Within DFT-PBEsol, Zr2Ti2BiSb in I4mm is found to have a lowest optical-branch frequency at the BZ center (negative for an imaginary mode) of 74.38 cm-1. Sc2Zr3Co2 in C2/m was studied in DFT-PBEsol, where its lowest optical-branch frequency at the BZ center (negative for an imaginary mode) equals 92.15 cm-1. Within EAM (force field), Fe2PdNi5 in Pmmm is found to have a lowest optical-branch frequency at the BZ center (negative for an imaginary mode) of 125.2 cm-1. Nb2In in Cmcm was studied in MACE-MPA-0 (machine-learned potential), where its lowest optical-branch frequency at the BZ center (negative for an imaginary mode) equals 34.78 cm-1. Within SevenNet-l3i5 (machine-learned potential), MgFeSn2O6 in R3 is found to have a lowest optical-branch frequency at the BZ center (negative for an imaginary mode) of 124.9 cm-1. Within DFT-PBEsol, Fe4AuGeC2 in P-6m2 is found to have a lowest optical-branch frequency at the BZ center (negative for an imaginary mode) of 59.50 cm-1. Within DFT (r2SCAN), Ba3Al2Ge2 in Immm is found to have a lowest optical-branch frequency at the BZ center (negative for an imaginary mode) of 51.53 cm-1. Within DFT-PBEsol, Ti2NbGa2 in P4/mbm is found to have a lowest optical-branch frequency at the BZ center (negative for an imaginary mode) of 107.7 cm-1. HfTa3SiC2 in Cmcm was studied in DFT-PBEsol, where its lowest optical-branch frequency at the BZ center (negative for an imaginary mode) equals 38.28 cm-1. Within SevenNet-0 (machine-learned potential), MgTi3Fe4 in R-3m is found to have a lowest optical-branch frequency at the BZ center (negative for an imaginary mode) of 104.3 cm-1. Rh4CuZnGa2 in P4/mmm was studied in PET-MAD-S 1.6 (machine-learned potential), where its lowest optical-branch frequency at the BZ center (negative for an imaginary mode) equals 89.57 cm-1. Within rev-vdW-DF2, As2S2Se in R3m is found to have a lowest optical-branch frequency at the BZ center (negative for an imaginary mode) of 56.39 cm-1.